Calculated properties

## Ge₃Te [P4/mmm]
MACE-MPA-0 (machine-learned potential) results
bulk modulus K: 54 GPa

## Ti₃Mo₃Ge₂Si [P6̄2m]
PBEsol results
remark: without LO-TO splitting
highest optical phonon frequency at Γ: 456 1/cm